First-principles data

Ti-Fe-Pb compound TiFePb [P-62m, #189], under 2 GPa pressure / PW91 / electron spin polarization in an energy window around E_F -36.97 %
zirconium tantalum carbide ZrTaC2 [P4/mmm, #123], (001) biaxial strain, ε = +0.8% / PBEsol / mean atomic volume 11.9 Å^3/atom